acetylacetone (enol) adsorbed on GaN(10-10), with one NH2 on each top Ga and one H on each top N, molecular adsorption, coverage 1.01 nm⁻² by r²SCAN+rVV10 (remark: at best metastable, as a reacted form is lower in r2SCAN+rVV10) → shortest hydrogen bond donated by surface N-H groups, H···O distance 2.23 Å, maximum change in O–H bond length upon adsorption -0.011 Å